Calculated properties

Compound  Symmetry  Case  Method  Remark  Result
Y2CBr2  R-3m, rhombohedral  shear strain of +2.4% between the [11-20] and [0001] directions  rVV10  without LO-TO splitting  highest phonon wavenumber at q = 0 (without LO–TO splitting) 488 cm⁻¹
ordered HgSe0.5Te0.5  P3m1, trigonal  +0.75% strain applied along the [1-100] axis  PET-OMAD-S (machine-learned potential)  -  lowest ω_opt(Γ) (< 0 if imaginary) 12.65 cm⁻¹
BaPtBiO6  P312  -1% uniaxial strain along [11-20]  r2SCAN meta-GGA  -  length of lattice vector a 5.456 Å; c 5.776 Å; ρ 7.166 g/cm3; mean distance to the closest neighbouring atom 2.066 Å; minimum first-shell coordination distance d_min of Ba 2.678 Å; longest Ba bond length in the first coordination shell 2.688 Å
ordered Sn0.5Ge2.5Pb  R3m, rhombohedral  -  DFT (PBEsol)  -  lowest ω_opt(Γ) (< 0 if imaginary) 15.25 cm⁻¹